r2SCAN predicts that SnSi3O8 (C2) has a cell volume per atom of 15.1 Å3/atom.